Simulation summary

GGA-PBEsol gives GaAl2As3 [P3m1] (-2.4% biaxial strain in the (0001) plane) an energy relative to the unstrained cell of 13.79 meV/atom and a mean in-plane stress, positive in tension of -4.121 GPa.

GGA-PBEsol predicts that rhombohedral IrAl5 [No. 167] has a density of 6.073 g/cm³, a mean distance to the nearest neighbour of 2.681 Å, a lattice constant a of 4.668 Å, a lattice constant c of 28.44 Å and a mean distance from the Ir site to its 12 nearest neighbours of 2.761 Å.